Computed values

At the r2SCAN+rVV10 level, Mg5Rh2Pt [Pbam, #55] shows an average DOS within approximately ±0.4 eV of the Fermi level of 0.376 states/eV per atom.